r2SCAN + T-matrix and Boltzmann transport run on gallium phosphide, Si in an interstitial position, defects of charge +2 at 1 × 10²⁰ cm⁻³, no scattering by free electrons or holes (remark: this method missed its lab check on dopants that give free carriers; the defect's scattering is probably a little low) finished: κ_lat at room temperature with defect-induced IFC changes alone (defect mass set to zero) = 59.0 W m⁻¹ K⁻¹